Simulation summary

Al(CH3)3Cl_ads + MoOCl3_ads → Al(CH3)2Cl_ads + MoO(CH3)Cl3_ads over Mo(321) by optB88-vdW//rev-vdW-DF2 (remark: the same calculation in rev-vdW-DF2 missed its lab check; only an estimate, as no saddle converged; further bonds break past the saddle) => reaction barrier referenced to the separately adsorbed reactants 0.71 eV
IrHCl2* + H* → IrCl2* + H2* step on the (111) surface of Ir by RPBE//rev-vdW-DF2 (remark: only an estimate, as no saddle converged) => reaction barrier referenced to the separately adsorbed reactants 1.22 eV
the reaction cyclo[CCH(O)CH2CHCHCH]* + O* → cyclo[CCH(O)CHCHCHCH]* + OH* on Ru(10-11) by rev-vdW-DF2 (remark: this method missed its lab check; a much lower path may exist) => reaction barrier referenced to the separately adsorbed reactants 1.64 eV
the reaction CH2C(O)CHC(C)O* + O* → CHC(O)CHC(C)O* + OH* on Rh(211) by rev-vdW-DF2 (remark: this method missed its lab check) => reaction barrier referenced to the separately adsorbed reactants 1.75 eV